Calculated properties

1. α-cristobalite SiO2(101) with 4.9 single silanols per nm², N atom (in a molecule with no bond to the surface; bonded to 2 C; accepting an H bond from O) of intact adsorbed pyridine, coverage 0.61 per nm²: r2SCAN+rVV10 bond distance R(N–C) 1.34 Å, accepted H-bond length (H···acceptor, O donor) 1.61 Å, vertical position with respect to the top non-H surface atom prior to adsorption 1.3 Å
2. monoclinic HfO2(-111) hydroxylated to 2.3 bridged and 2.3 terminal OH groups/nm², N atom (bonded to 2 C and Hf, and to Hf of the surface; one of 2 alike) of intact adsorbed Hf(NMe2)4, surface coverage 0.76 nm⁻²: r2SCAN+rVV10 (remark: at best metastable, as a reacted form is lower) bond distance R(N–C) 1.48 Å, bond distance R(N–Hf) 2.33 Å, d(N–Hf_surf) 2.38 Å, vertical position with respect to the top non-H surface atom prior to adsorption 0.9 Å
3. 4H-carborundum, N interstitial defect neighboring a N interstitial defect, polytype 4H, defect charge 0, local symmetry C1: RPBE at r2SCAN's lattice shortest N–C bond length at the defect 1.438 Å, 2nd-shortest N-C bond distance at the defect site 1.462 Å